Computed values

Calculations on an O vacancy with 2 N in place of 2 O beside it (charge +6; 1.3 Å into the amorphous InGaZn4O7 from the interface; nearest its centre are N at 1.5 Å, N at 1.9 Å and O at 1.9 Å) in a stack of amorphous HfO$_2$ film on amorphous InGaZn$_4$O$_7$ with PBEsol on HSE06 geometries (remark: atoms' shifts narrowly missed their lab check; one small model of the interface; includes a wider rearrangement of the stack; an unsure alignment; atoms move off their sites; the defect has rebonded away from its first site) yield a defect-induced initial-state Zn 2p core-level shift for one atom 3.8 Å from the defect center of 0.96 eV, a change in O 1s binding energy on introducing the defect (initial-state model, single atom, lower in value of 2 kinds of site 3.8 Å from the defect centre) of 0.68 eV, a defect-induced chemical shift of the oxygen 1s binding energy (initial state, one atom, higher-valued of 2 environments at 3.8 Å from the defect centre) of 0.94 eV, a defect-induced initial-state O 1s core-level shift for one atom 3.9 Å from the defect center of 0.38 eV, a defect-induced initial-state O 1s core-level shift for one atom 4.1 Å from the defect center of -0.13 eV and a defect-induced initial-state Hf 4f core-level shift for one atom 4.1 Å from the defect center of 0.80 eV.

With transition-state theory on r2SCAN+rVV10 with PBEsol's prefactor, we obtain for a single Nb adatom at a B step (with a triangular microfacet) of Ti(0001) (remark: this method missed its lab check on barriers; the adatom is metastable, as it's lower once it enters or rearranges the surface; the prefactor is assumed, and may be tenfold off) a step-edge exchange rate per path for adatom descent at 25 °C of 1.6e+07 s⁻¹, a step-edge exchange rate per path for adatom descent at 100 °C of 1.8e+08 s⁻¹, a step-edge exchange rate per path for adatom descent at 250 °C of 2.8e+09 s⁻¹ and a step-edge exchange rate per path for adatom descent at 400 °C of 1.3e+10 s⁻¹.

Calculations on the aqueous oxidation of the Si-Sb bond of SiH2(OH)-SbH2 (a cluster model of antimony-doped silicon) by ClO⁻ (oxidation by a one-step mechanism, 1 mol dm⁻³ etchant, 3 explicit water molecules added) with PBE0-D3(BJ)/SMD//B3LYP-D4 (remark: this method missed its lab check; the change with temperature is unreliable; only the oxidant's O transfer was searched, and its Cl transfer may be much faster) yield a common logarithm of the transition-state theory (TST) rate per bond per second in 1 molar etchant at 80 °C of 5.0.

Calculations on the reactant complex of the gas-phase ligand exchange ZrH2Cl2 + BH3 → ZrH3Cl + BH2Cl (singlet) with PW6B95-D3(BJ)//ωB97X-D3(BJ) (remark: not checked against measurements) yield a H(298 K) − ΣH(free reactants, 298 K) of -242.6 kJ mol⁻¹.